Computed values

HSE12s predicts that Zn2Ge3 (C2/m) has a calculated band-gap energy of 0.00 eV.
HISS gives ZrTa2Ti3Sn3 (Amm2) an average DOS within approximately ±0.2 eV of the Fermi level of 0.289 states/eV per atom.
GAM gives LiCuAg3Zn4 (Imm2) (+1.5% biaxial strain in (010), no Poisson relaxation) an average DOS within approximately ±0.2 eV of the Fermi level of 0.281 states/eV per atom, a strain energy per atom of 3.133 meV per atom and a mean in-plane stress (negative in compression) of 2.308 GPa.
PBEsol predicts that CrCo2Ge (P4/mmm) (+0.8% equibiaxial strain in (110)) has an average DOS within approximately ±0.2 eV of the Fermi level of 0.512 states/eV per atom, an average Fermi velocity of 2.349 10⁵ m/s, a spin polarisation near the Fermi level of 89.50 %, a highest spin magnetic moment among all atomic sites of 1.959 μB, a strain energy per atom of 1.112 meV per atom and a mean in-plane stress (negative in compression) of 2.113 GPa.
r²SCAN50 gives Li2Nb2SeTe3 (P3m1) (pressure: 4 GPa) a calculated band-gap energy of 2.62 eV.
PET-MAD-S 1.6 (machine-learned potential) predicts that Ga2PSb (P3m1) has a ΔEf of -0.28 eV/atom.
vdW-DF2 gives CsZnP (P-6m2) an electron band mass of 0.08 m_0.
HSE06+D3(BJ) gives C4H8N3O4As (P1) (pressure: 0.5 GPa) (remark: doubtful) a hole conductivity effective mass (directional harmonic mean) of 5.051 m_0.
PBEsol gives Cu4CdSi2S7 (C2) a ΔEf of -0.53 eV/atom.
SevenNet-l3i5 (machine-learned potential) gives KZr3O6 (Cm) an average volume per atom of 13.9 Å^3/atom.
PBEsol gives Pd2NiPtGe2 (P-4m2) (at the lattice parameters of Pd2CoNiGe2) an average DOS within approximately ±0.2 eV of the Fermi level of 0.173 states/eV per atom.
PET-OMat-S (machine-learned potential) predicts that Y5O7 (C2/m) has an average volume per atom of 13.8 Å^3/atom.